First-principles data

formula & symmetry & system & method & result \\
\hline
normal spinel magnesium indium sulfide & - & H$_{i}$ defect, growth conditions most conducive to defect formation & r2SCAN with HSE06 band edges & formation energy with Fermi level at valence band top (charge +1) -0.29 eV; formation energy with Fermi level at valence band top (charge -1) 4.24 eV \\
In2ZrF6 & P-3m1 & - & r2SCAN+rVV10 & calculated layer band gap 4.26 eV \\